Ca2Pd2Pt intermetallic in C2/c; DFT-r2SCAN; DOS at EF with SOC 0.34 per eV per atom
VPdPt in Cmcm; DFT-r2SCAN; DOS at EF with SOC 0.52 per eV per atom
calcium tin antimonide (CaSn2Sb2) in Cmcm; r2SCAN+rVV10; DOS at EF with SOC 0.32 per eV per atom
TaWB2 in Amm2; DFT-r2SCAN; DOS at EF with SOC 0.33 per eV per atom; cohesive energy Ec including the spin-orbit interaction 7.51 eV per atom
SrNiPtGa2 in P4/nmm; DFT-r2SCAN; DOS at EF with SOC 0.48 per eV per atom
cobalt rhodium telluride (Co3RhTe8) in C2/m; r2SCAN+rVV10; DOS at EF with SOC 0.46 per eV per atom
FeRh5Ir2 intermetallic in I4/mmm; DFT-r2SCAN; DOS at EF with SOC 0.92 per eV per atom; cohesive energy Ec including the spin-orbit interaction 5.52 eV per atom
Sc6Rh5Ir intermetallic in Cmmm; DFT-r2SCAN; DOS at EF with SOC 0.26 per eV per atom; cohesive energy Ec including the spin-orbit interaction 5.81 eV per atom